Simulation summary

Formula  Space group  Functional  Result
monoclinic Ni2Cu4Sn7Sb  Pm  GGA-PBEsol  mean Sn–neighbor distance (6 nearest neighbors) 2.761 Å; mean Sb–neighbor distance (6 nearest neighbors) 2.802 Å
monoclinic SnPb2Se4  Cm  rVV10  mean Sn–neighbor distance (6 nearest neighbors) 3.023 Å; mean Pb–neighbor distance (6 nearest neighbors) 3.098 Å
monoclinic Cu2Co2TiSnSe8  C2/m  r2SCAN meta-GGA  mean Sn–neighbor distance (6 nearest neighbors) 2.671 Å; mean Ti–neighbor distance (6 nearest neighbors) 2.550 Å
monoclinic Sn4HgSe5  C2/m  r2SCAN meta-GGA  mean Sn–neighbor distance (6 nearest neighbors) 2.992 Å
monoclinic ordered Zr0.5Ti0.5SnSe4  P2  r²SCAN+D3(BJ)  mean Sn–neighbor distance (6 nearest neighbors) 2.711 Å; mean Ti–neighbor distance (6 nearest neighbors) 2.589 Å
monoclinic Sn4PbHgSe6  C2/m  r2SCAN meta-GGA  mean Sn–neighbor distance (6 nearest neighbors) 2.992 Å; mean Pb–neighbor distance (6 nearest neighbors) 3.053 Å